DFT results

Cs3Mg2Cl7 in I4/mmm, tetragonal by r²SCAN+rVV10 → number of electrons in occupied 5p states per Cs atom 6.0, occupied Cs 5p band center relative to the valence band maximum -5.77 eV, number of electrons in occupied 3p states per Cl atom 5.8, occupied Cl 3p band center relative to the valence band maximum -1.10 eV
Sr2ScF7 in P21/c, monoclinic by r²SCAN → number of electrons in occupied 3d states per Sc atom 1.0, occupied Sc 3d band center relative to the valence band maximum -2.07 eV, number of electrons in occupied 2p states per F atom 5.7, occupied F 2p band center relative to the valence band maximum -1.31 eV
C6H10N4O in P-1, triclinic by r²SCAN+rVV10 → number of electrons in occupied 2p states per N atom 3.6, occupied N 2p band center relative to the valence band maximum -4.87 eV
SbNSe in P21/c by r²SCAN+rVV10 → number of electrons in occupied 4p states per Se atom 4.4, occupied Se 4p band center relative to the valence band maximum -2.52 eV
BaMn(CO3)F2 in P63/m, hexagonal by r²SCAN+U → number of electrons in occupied 5p states per Ba atom 6.0, occupied Ba 5p band center relative to the valence band maximum -11.55 eV, number of electrons in occupied 3d states per Mn atom 5.2, occupied Mn 3d band center relative to the valence band maximum -2.23 eV, number of electrons in occupied 2p states per C atom 1.4, occupied C 2p band center relative to the valence band maximum -7.17 eV
K2PdH2F8 in P21/c, monoclinic by r²SCAN → number of electrons in occupied 3p states per K atom 6.0, occupied K 3p band center relative to the valence band maximum -10.03 eV, number of electrons in occupied 4d states per Pd atom 7.5, occupied Pd 4d band center relative to the valence band maximum -3.35 eV, number of electrons in occupied 1s states per H atom 0.3, occupied H 1s band center relative to the valence band maximum -6.50 eV
V2RuPd6 in C2/m, monoclinic by r²SCAN → number of electrons in occupied 3d states per V atom 3.7, barycentre of the filled part of the V 3d band referenced to the Fermi energy -2.07 eV, number of electrons in occupied 4d states per Ru atom 7.3, barycentre of the filled part of the Ru 4d band referenced to the Fermi energy -2.78 eV, number of electrons in occupied 4d states per Pd atom 9.2, barycentre of the filled part of the Pd 4d band referenced to the Fermi energy -3.23 eV
Ba2FeNi2N2 in Cmce by r²SCAN → number of electrons in occupied 5p states per Ba atom 6.0, barycentre of the filled part of the Ba 5p band referenced to the Fermi energy -13.92 eV, number of electrons in occupied 3d states per Fe atom 6.5, barycentre of the filled part of the Fe 3d band referenced to the Fermi energy -2.87 eV, number of electrons in occupied 3d states per Ni atom 8.7, barycentre of the filled part of the Ni 3d band referenced to the Fermi energy -2.12 eV